Simulation summary

## alpha-alumina, La-Ca pair (La(Al)–Ca(Al)), charge -1, atom: Al with 6 O at 1.78 to 2.04 Å, 3.0 Å from the defect
HSE06 ΔSCF on r²SCAN geometries results
remark: such values missed their lab check, which had only other elements
Al 2p XPS chemical shift relative to the defect-free host: -0.63 eV